Computed values

Formula & Space group & Case & Method & Remark & Result & measured \\
\hline
Na₃SbO₄ & P2/c, no. 13 & N atom occupying an O lattice site (5-fold site), 12.5% N & PBE+D3 & - & net spin magnetization integrated over the cell 1 Bohr magnetons; largest atomic spin magnetic moment 0.643 Bohr magnetons & - \\
diamond-cubic Ge & Fd-3m & (110) surface, 18.3 Å film, hydrogen-capped & r²SCAN+rVV10 & doubtful: it includes the strain energy of another functional's geometry & E_surf with the bulk solid and H₂ molecules as reference states 0.446 J m⁻² & - \\
anti-PbCl2-type Cs₂Se & - & (001) face, 10.7 Å film & LDA & - & valence band maximum below the vacuum level 3.01 eV & - \\
2H-InAs & - & (101̄0) face, 11.1 Å film & LDA & - & valence band maximum below the vacuum level 4.95 eV & InAs (F-43m): ionisation energy = 5.31 eV (photothreshold) \\
Pt₂MoSi₃ & Pmc2₁, no. 26 & Zn atom occupying a Si lattice site (next to 2 Mo, 4 Pt and 2 Si), 1 in 12 & PBE & doubtful: it includes the strain energy of another functional's geometry & ΔE_sub 0.87 eV & - \\
marcasite FeTe2 & Pnnm & - & vdW-DF-cx & doubtful: the gap is so narrow that the bands may be crossed or inverted & calculated band-gap energy 0.11 eV & band gap = 0.92 eV (marcasite, polycrystal, thermal gap, from data above 600 K) \\
L12 Au₃Pt & - & - & PET-OMAD-S (machine-learned potential) & - & Debye temperature Θ_D from the average sound velocity 157.2 K & - \\
Zn₄SO₃ & P4̄3m, no. 215 & - & PBE & - & volume per atom 14.0 Å3/atom & - \\
AlBP2 & R3m & neutral Al vacancy, 28-atom cell & PBEsol & doubtful: the moment doesn't fit the electron count, so bands are partly filled on this k-mesh & net spin magnetization integrated over the cell 0.515 Bohr magnetons; largest atomic spin magnetic moment 0.048 Bohr magnetons & - \\
AlCuCo & I4mm, no. 107 & - & MACE-MPA-0 (machine-learned potential) & - & formation energy -0.21 eV atom⁻¹ & - \\
Au₃Pd₂ & C2/m, no. 12 & (100) face, 12.1 Å film & EAM (force field) & - & surface energy per unit area 1.32 J m⁻² & - \\
AlSc₃N₄ & C2/m, no. 12 & (010) face, 7.7 Å film & HSE03 & - & valence band maximum below the vacuum level 3.84 eV & - \\
Zn₂Ru₃FeGe₂ & I4mm, no. 107 & - & PET-OMat-S (machine-learned potential) & - & bulk modulus K 155 GPa & - \\
B33 ZrNi & Cmcm & Hf substituting for Zr, 1 in 12 & PBE & - & density of electronic states g(E) within roughly 0.4 eV on either side of the Fermi level 0.838 states/eV per atom & - \\
Fe5ZnO8 & F-43m & - & PBEsol & doubtful & density of electronic states g(E) within roughly 0.4 eV on either side of the Fermi level 0.611 states/eV per atom & - \\
Al₂InP₃ & I4̄m2, no. 119 & (100) face, 7.9 Å film & optB88-vdW & doubtful: it includes the strain energy of another functional's geometry & surface energy per unit area 0.98 J m⁻² & - \\
IrNiPt₆Si₈ & Cm, no. 8 & - & LDA & doubtful: it includes the strain energy of another functional's geometry & Pt₃NiSi₄–Pt₃IrSi₄ mixing energy (Cm endmembers as reference) 0.884 meV per atom & - \\
MnP-type VS & - & (001) face, 5.7 Å film & PBE & - & density of electronic states g(E) within roughly 0.2 eV on either side of the Fermi level 0.872 states/eV per atom & - \\
HfZr2N3 & P-3m1 & - & PET-OMAD-S (machine-learned potential) & - & volume per atom 11.6 Å3/atom & - \\
TiSiO₄ & Cmmm, no. 65 & F atom occupying an O lattice site (next to 1 Si and 2 Ti), 12.5% F & PBEsol & doubtful & net spin magnetization integrated over the cell 1 Bohr magnetons; largest atomic spin magnetic moment 0.312 Bohr magnetons & - \\
ZrHf₂S₄Te₂ & C2/m, no. 12 & - & PBE+D3(BJ) & - & Voigt–Reuss–Hill shear modulus 22.49 GPa; isotropic Young's modulus in the Voigt–Reuss–Hill (VRH) scheme 54.49 GPa; Γ-point frequency of the computational cell's topmost phonon branch 310.6 cm⁻¹; Poisson's ratio from the Hill-averaged bulk and shear moduli 0.211; polycrystalline longitudinal elastic wave velocity v_l 3.163 km/s; polycrystalline transverse sound velocity 1.913 km/s & - \\
Zn₃Li & P6₃/mmc, no. 194 & (0001) face, 6.6 Å film & PET-OMat-S (machine-learned potential) & - & surface energy per unit area 0.69 J m⁻² & - \\
Al₄InSb₅ & Imm2, no. 44 & - & PET-OMat-S (machine-learned potential) & - & wavenumber of the lowest-lying optical phonon at the Brillouin zone centre (negative if imaginary) 40.93 cm⁻¹ & - \\
Zn₅Se₂Te₃ & R3m, no. 160 & (112̄0) face, 6.4 Å film & WC & - & E_vac − E_CBM 3.40 eV & - \\